compound, space group, system, method, result
wurtzite beryllium selenide, -, +4.5% shear strain between [1-100] and [11-20], GFN1-xTB (tight binding), energy relative to the unstrained cell 7.488 meV/atom; shear stress 3.131 GPa
In2GaAlTe4, C2, -, GW (G0W0@HSE06), calculated smallest direct gap 1.577 eV